DFT results

When a sheet of MoSeTe (P63mc) (1 layer) is calculated with r²SCAN+rVV10, the formation energy per atom is -0.42 eV/atom.
We ran DFT (PBE) on Na3BP2 (P21/c, #14) and found that its formation energy per atom is -0.35 eV/atom.
When K2BrI (P4/mmm, #123) is calculated with PET-OMAD-S+D3(BJ) (machine-learned potential), the formation energy per atom is -1.85 eV/atom.
We ran DFT (PBEsol) on a two-dimensional structure of HfSnSeSTe2 and found that its formation energy per atom is -0.61 eV/atom.